DFT results

Crystal; Space group; Case; Functional; Remark; Result
amorphous 1:1:2 indium-gallium-zinc oxide; -; "In atom (bonded to 6 O; to 5 O without the defect; 3.82 Å from the defect) at interstitial H (charge -1; as H on metal; nearest metals Zn at 1.5 Å, In at 2.0 Å, In at 3.3 Å, Zn at 3.6 Å and In at 3.7 Å)"; DFT-r2SCAN; "such values missed their lab check, which had only other elements; a learned potential made the glass; usually not the lowest form at this charge; includes a lasting rearrangement of the glass"; "C_Q(¹¹⁵In) -270 MHz; EFG asymmetry parameter η 0.45"
amorphous 5:1:3 indium-gallium-zinc oxide; -; "In atom (neighbours O at 2.07, 2.13, 2.20, 2.24 and 2.29 Å; H at 1.96 Å; nearest metal Zn at 3.02 Å; 1.96 Å from the defect) at interstitial H (charge 0; as H on metal; nearest metals Zn at 1.8 Å, In at 2.0 Å, In at 2.7 Å, Zn at 2.9 Å and Zn at 3.6 Å)"; HSE06 on r2SCAN geometries; "a learned potential made the glass; the structure isn't a minimum in HSE06; this method's Ga and In couplings were 30 to 70% too small in two measured radicals; the isotropic part lacks core polarization; this form is never the stable one in HSE06"; "isotropic part of the ¹¹⁵In hyperfine tensor -124 MHz; ¹¹⁵In A-tensor principal value (smallest by absolute value) -72.0 MHz; ¹¹⁵In A-tensor principal value (middle by absolute value) -147 MHz; ¹¹⁵In hyperfine interaction along the principal axis of strongest coupling -151 MHz"
substitutional chlorine impurity (Cl_O) in amorphous In-Ga-Zn-O of composition In:Ga:Zn = 2:2:1; -; at an O site originally bonded to Ga at 1.93 Å, In at 2.09 Å, Zn at 2.15 Å, In at 2.15 Å; DD-PBE0; "a learned potential made the glass; not checked against measurements; one site in one model; includes a lasting rearrangement of the glass"; charge-state transition level (+/-) under the CBM -0.01 eV
wurtzite-phase ZnO with an uncompensated oxygen vacancy concentration of 4.17% of O sites; -; stress-free, Zn48O46 cell; r2SCAN+rVV10; not checked against measurements; k_t^2 8.2 %
hydroxylated m-ZrO₂(1̄11) slab carrying 4.5 bridging OH per nm²; -; "tricarbonyl(trimethylenemethane)ruthenium adsorbed on a full inhibitor layer of bis(dimethylamino)dimethylsilane (bound by SiMe2(NMe2)2 + H* → SiC4H12N* + C2H7N; 2.3 per nm²), 1.33 nm² cell"; ωB97M-V//r2SCAN+rVV10; "not checked against measurements; the reference layer relaxed to a lower form"; molecular ΔE_ads (negative for binding) -0.43 eV
O atom transfer from adsorbed CH₃C(O)CHC(CH₂)O to the Si-terminated NiSi₂(111) surface, leaving CH₃CCHC(CH₂)O*; -; -; harmonic transition-state theory on rev-vdW-DF2; this method missed its lab check on barriers; "200 °C forward rate constant, log10(k/s⁻¹) 2.6; 300 °C forward rate constant, log10(k/s⁻¹) 4.2; 400 °C forward rate constant, log10(k/s⁻¹) 5.3; lg(k_rev/s⁻¹) at 300 °C, site-normalised, unit coverages 3.7"
polar o-ZrO₂ with 6.25% of the cations replaced by Ga and 1.56% of the O sites left vacant as compensation; -; (001) film at -1% biaxial strain, one quasi-random Zr30Ga2O63 cell; DFT-r2SCAN; not checked against measurements; "unit-cell edge length a 5.228 Å; b-axis length 5.011 Å; lattice parameter c 5.121 Å"
amorphous SiO2 with 4.1 OH per nm²; -; "Hf(NO3)4 adsorbed on a full inhibitor layer of bis(dimethylamino)dimethylsilane (bound by SiMe2(NMe2)2 + H* → SiC4H12N* + C2H7N; 2.1 per nm²), less one molecule per cell,, 1.45 nm² cell"; transition-state theory on optB88-vdW//r2SCAN+rVV10; "not checked against measurements; one patch of a glass that a learned potential made; the reference layer relaxed to a lower form; the slab has a lower form; with estimated vibrations"; "Arrhenius activation energy of molecular desorption at 250 °C 0.99 eV; decadic logarithm of the molecular desorption rate constant in s⁻¹ at 150 °C 5.9; decadic logarithm of the molecular desorption rate constant in s⁻¹ at 250 °C 8.2; decadic logarithm of the molecular desorption rate constant in s⁻¹ at 350 °C 9.7"
wurtzite GaN; P63mc; B on Ga's site next to a vacancy of Ga, charge -1, spin 1, about C1 symmetry, nucleus: Ga with 4 N at 1.93 to 1.99 Å, 1.99 Å from the atom with the most spin; DFT-HSE06; -; "⁶⁹Ga quadrupolar coupling constant C_Q 18.0 MHz; EFG asymmetry parameter η 0.08; net spin within the atom's Voronoi cell -0.007 electrons; net s-electron spin within the atom's projector augmented-wave sphere -0.006 electrons; PAW-sphere p spin population of the atom -0.012 electrons; d contribution to the site's PAW-sphere spin magnetisation 0.007 electrons"
S substituting for Si at the Σ9 (221)[1-10] symmetric tilt grain boundary in fluorite CoSi2; -; 2.36 solute atoms per nm²; r2SCAN + Landauer transport; "this method missed its lab check on pure metals' clean boundaries; may not be converged"; "segregation-induced change in GB specific resistance -0.12 fΩ m²; resistance–area product (RA) 1.86 fΩ m²; R̄ 60.1 %; Landauer G/A 0.3237 ×10¹⁵ S/m²"
wurtzite Al₀.₆₇Sc₀.₃₃N with 16.7% Gd on the cation sublattice; -; stress-free, one quasi-random Al24Sc16Gd8N48 cell, uniform polarization reversal through the layered hexagonal structure; DFT-PBEsol; -; switched charge density along c divided by two (P_s) 90.4 μC/cm2
hafnium osmium silicide HfOsSi; No. 189; r2SCAN structure; DFT-HSE06; -; mean Fermi velocity v_F 6.68 ×10⁵ m/s
CoCp2 adsorbed on Al/Co-terminated CoAl(110); -; -; optB88-vdW//rev-vdW-DF2; "the same calculation in rev-vdW-DF2 missed its lab check on binding energies; the program warned about an electronic state"; "adsorption free energy in the harmonic approximation at 200 °C and 10 Pa 0.18 eV; adsorption free energy in the harmonic approximation at 300 °C and 10 Pa 0.48 eV; adsorption free energy in the harmonic approximation at 400 °C and 10 Pa 0.78 eV"
amorphous SrTiO3; -; reaction Ti-O + H2O → Ti-OH + H-O of one molecule with one Ti-O bond, at one 1.87 Å bond picked as typical, with the attacked Ti bonded to 4 O, and the leaving O to 2 Ti and 2 Sr at angles of 89°, 91° and 136° to the bond; PBE0-D3(BJ) on r2SCAN+rVV10 geometries; "barely checked against measurements; a learned potential made the glass; other bonds change too; probably about 0.2 eV too low, to judge by coupled cluster on molecules; the search is unsure in glasses with a metal; leaves out any barrier to the bond's final parting; a higher saddle may lie on the way"; transition-state energy relative to the gas-phase molecule and pristine glass 0.55 eV
substitutional nitrogen impurity (N_O) in amorphous In-Ga-Zn-O of composition In:Ga:Zn = 3:1:2; -; at an O site originally bonded to In at 2.08 Å, In at 2.16 Å, In at 2.20 Å, In at 2.28 Å; DFT-HSE06; "a learned potential made the glass; not checked against measurements, and a related check on crystals missed; one site in one model"; charge-state transition level (+/-) referenced to the VBM 1.20 eV
o-hafnium oxide; No. 29; F–Ti complex (F_O–Ti_Hf), in its lowest form at each charge; DD-r2SCAN; "the supercell may bias an open shell's anisotropy; not checked against measurements"; "algebraically smallest eigenvalue of P_ij, the elastic dipole tensor, in the -1 charge state with E_F at the valence-band edge (positive if the crystal expands) 0.9 eV; median eigenvalue of P_ij for q = -1 and E_F = E_v (positive = lattice expansion) 4.2 eV; largest elastic dipole eigenvalue at charge -1, Fermi energy at the valence-band maximum (positive if the lattice expands) 8.3 eV"
cristobalite-like germanium diselenide; No. 122; P in an interstitial position (Pᵢ); DD-RSH-CAM; "a lower state may be missing; this method missed its lab check on levels"; "0–0 transition energy for electron capture starting from charge state 0 1.54 eV; Franck-Condon shift d_FC for capture of an electron by a center of charge 0 0.71 eV; ⟨ħω⟩ (e⁻ capture, initial q = 0) 12 meV; Huang–Rhys factor S (lower bound, electron capture, q = 0) 59.2; classical electron capture barrier ΔE_b (initial charge 0) 0.24 eV; luminescence band maximum for radiative capture of an electron by the defect with charge 0 0.82 eV"
Na₂Tl intermetallic; No. 20; r2SCAN structure, axes a < c < b; PBEsol + Boltzmann transport with a constant relaxation time; the same calculation in r2SCAN missed its lab check on Hall coefficients for a constant mean free path; "ordinary low-field Hall coefficient R_H for B ∥ a at 295 K (negative for electrons) -3.72 ×10⁻¹⁰ m³/C; initial slope dρ_H/dB of the ordinary Hall resistivity for B ∥ b at 295 K (negative if electron-like) -93.5 ×10⁻¹⁰ m³/C; low-field ordinary R_H (295 K, H ∥ c) -116 ×10⁻¹⁰ m³/C; directional mean of the ordinary Hall coefficient for ω_cτ ≪ 1 at 295 K (R_H < 0 for electrons) -70.9 ×10⁻¹⁰ m³/C"
ZrCu₅ intermetallic; No. 216; r2SCAN structure; HSE06 + Boltzmann transport with a constant mean free path; "the same calculation in r2SCAN missed its lab check; the mean Hall coefficient's sign depends on the scattering that is assumed"; "Hall carrier density at 295 K from the absolute value of the average Hall coefficient 4.31 ×10²² cm⁻³; 295 K Hall mobility per nm of MFP 1.32 cm²/Vs"
aqueous [CeF₂(H₂O)₆]²⁺ ion; -; dodecahedral, singlet; B3LYP-D4/C-PCM with no outer waters; -; "Ce–F bond distance 2.074 Å; shortest Ce–O(aqua) bond length 2.488 Å; longest Ce–water bond distance 2.538 Å"
a single Cu adatom on Co(10-10); -; -; RPBE; the same calculation in r2SCAN+rVV10 missed its lab check on barriers; "adatom migration barrier for hopping in the most favourable direction 0.108 eV; hopping diffusion barrier E_hop along the next-easiest direction after the easiest 0.679 eV; activation barrier for atomic exchange between the adatom and the surface layer 1.223 eV"
amorphous 1:3:6 indium-gallium-zinc oxide; -; O atom (bonded to 1 In and 2 Zn at 1.89 to 2.10 Å), defect-free, quenched sample 3; HSE06 on r2SCAN geometries; "such values missed their lab check; a learned potential made the glass"; ¹⁷O quadrupole coupling C_Q (eQV_zz/h) 2.58 MHz
bare TiSi₂(001) in the C54 phase; -; "tricarbonyl(trimethylenemethane)ruthenium adsorbed on a full inhibitor layer of acetic acid (bound by AcOH → C2H3O2* + H*; 3.2 per nm²), less one molecule per cell,, 1.57 nm² cell, gas at 10 Pa"; transition-state theory on r2SCAN+rVV10; "not checked against measurements; the slab has a lower form; with estimated vibrations"; log10 of the equilibrium fractional coverage of the molecular (non-dissociated) precursor state at 250 °C, ignoring its reactions -9.3
gas-phase electron-impact dissociative ionization e + ScCl₃(CO) → ScCl₃⁺ + CO + 2e; -; -; ωB97M-V//ωB97X-D3(BJ); not checked against measurements; thermochemical reaction threshold ΔE(0 K) 11.57 eV
silver (Ag); -; substitutional Pt (Pt_Ag); DFT-r2SCAN; the same calculation in PBEsol missed its lab check; elastic dipole P, with P_ij = P δ_ij (positive for expansion of the host) -2.0 eV
O-deficient, Gd-doped monoclinic Hf₀.₅Zr₀.₅O₂ (P21/c), 12.5% of cation sites holding Gd and 3.12% of O sites empty for charge neutrality; -; clamped to the polar phase's (001) plane at -2% biaxial strain, in its own lowest orientation, one quasi-random Hf14Zr14Gd4O62 cell; r2SCAN+rVV10; -; "effective CN of O 3.3; average bond length of O 2.122 Å"
isolated F⁰–Al⁰ atom pair; -; lowest electronic state found, relative to the separate atoms; scalar-relativistic ωB97M-V; not checked against measurements; "potential energy of interaction with the atoms 0.35 Å apart 815.6 eV; potential energy of interaction with the atoms 0.4 Å apart 574.0 eV; potential energy of interaction with the atoms 0.45 Å apart 415.5 eV; potential energy of interaction with the atoms 0.5 Å apart 309.3 eV; potential energy of interaction with the atoms 0.6 Å apart 186.0 eV; potential energy of interaction with the atoms 0.7 Å apart 122.6 eV"
glassy InGaZnO₄; -; "Ga atom (neighbours O at 1.82, 1.87 and 1.91 Å; H at 1.57 Å; nearest metal In at 2.91 Å; 1.57 Å from the defect) at interstitial H (charge -1; as H on metal; nearest metals Ga at 1.6 Å, In at 2.1 Å, In at 2.7 Å, Zn at 3.3 Å and In at 3.4 Å)"; HSE06 on r2SCAN geometries; "such values missed their lab check; a learned potential made the glass; usually not the lowest form at this charge"; "⁷¹Ga quadrupole coupling C_Q (eQV_zz/h) 22.5 MHz; EFG asymmetry parameter η 0.56"
gas-phase reaction Ga(OEt)3 → Ga(OH)(OEt)2 + C2H4; -; -; CCSD(T)//PBE0-D3(BJ); not checked against measurements; reaction enthalpy change, ΔH_rxn (298 K) 48.1 kJ mol⁻¹
an isolated pair of neutral K and Ni atoms; -; lowest electronic state found, relative to the separate atoms; scalar-relativistic CCSD(T); not checked against measurements; "potential energy of interaction with the atoms 1.1 Å apart 40.40 eV; potential energy of interaction with the atoms 1.2 Å apart 25.09 eV; potential energy of interaction with the atoms 1.3 Å apart 15.28 eV; potential energy of interaction with the atoms 1.4 Å apart 9.137 eV; potential energy of interaction with the atoms 1.5 Å apart 5.551 eV; potential energy of interaction with the atoms 2 Å apart 0.283 eV"
Si₀.₅Ge₀.₅(100)-(2×1) with its dimer atoms each bearing one H; -; etch step (*Ge)2(*SiH)GeH + H2O(g) + H2O(g) → (*Ge)2(*SiH)Ge(OH) + H2(g) + H2O(g) (H2O replacing H, with a second H2O as the proton's relay), 1.22 nm² cell; transition-state theory on HSE06-D3(BJ)//r2SCAN+rVV10; "r2SCAN+rVV10 missed its lab check on barriers; one random arrangement of the alloy"; "log10 of the surface reaction rate constant in s⁻¹ at 25 °C, from the adsorbed state -17.3; log10 of the surface reaction rate constant in s⁻¹ at 250 °C, from the adsorbed state -5.5; log10 of the surface reaction rate constant in s⁻¹ at 600 °C, from the adsorbed state 0.7"
polar o-ZrO₂ with 6.25% of the cations replaced by Ba and 3.12% of the O sites left vacant as compensation; -; (001) film at -2% biaxial strain, one quasi-random Zr30Ba2O62 cell; r2SCAN+rVV10; -; "Q_Bader(Ba), mean 1.53 e; Q_Bader(Zr), mean 2.67 e; Q_Bader(O), mean -1.34 e"